Task: estimate the GGA-PBE result for CaCu3Ru4O12 in Im-3.
Answer: N(E) within ~0.4 eV of EF 0.707 states/eV per atom, spin polarization ratio near the Fermi energy -0.14 % and maximum atom-resolved spin moment 0.569 μ_B

Q: What does rev-vdW-DF2 give for ordered W0.75Mo0.25Te2 in #6?
A: The N(E) within ~0.4 eV of EF is 0.308 states/eV per atom.

Task: estimate the LDA result for Sc2AlB3N6 in #156.
Answer: N(E) within ~0.4 eV of EF 0.375 states/eV per atom

Task: estimate the LDA result for ordered SnSe1.5Te0.5 in #164.
Answer: N(E) within ~0.4 eV of EF 0.312 states/eV per atom

Task: estimate the LAK result for CsK2 intermetallic in #194.
Answer: N(E) within ~0.4 eV of EF 0.786 states/eV per atom

Task: estimate the PW91 result for TiNb3Ir8 in P-4m2.
Answer: N(E) within ~0.4 eV of EF 1.241 states/eV per atom

Task: estimate the GFN1-xTB (tight binding) result for the tantalum tungsten molybdenum selenide TaWMo2Se8 in #187 (-2.4% biaxial strain in the (0001) plane, other dimensions held).
Answer: N(E) within ~0.4 eV of EF 0.303 states/eV per atom, strain energy per atom 12.56 meV atom⁻¹ and average of the two in-plane principal stresses (tension taken as positive) -4.461 GPa

Task: estimate the r²SCAN result for Hf2Zr3Ti3N8 in P2/m.
Answer: N(E) within ~0.4 eV of EF 0.347 states/eV per atom

Task: estimate the GGA-PBEsol result for Cu3S2Se in #187 (+2.4% uniaxial strain along [0001], other dimensions held).
Answer: N(E) within ~0.4 eV of EF 0.307 states/eV per atom and strain energy per atom 3.750 meV atom⁻¹

Task: estimate the r²SCAN result for ordered Ta0.375Nb0.625N in #156 (+3% biaxial strain in the (0001) plane, other dimensions held).
Answer: N(E) within ~0.4 eV of EF 0.090 states/eV per atom, strain energy per atom 47.29 meV atom⁻¹ and average of the two in-plane principal stresses (tension taken as positive) 21.94 GPa

Task: estimate the r²SCAN result for InCuO in Cmme.
Answer: N(E) within ~0.4 eV of EF 0.127 states/eV per atom

Q: What does GGA-PBEsol give for Zr6C5N in #164?
A: The N(E) within ~0.4 eV of EF is 0.181 states/eV per atom.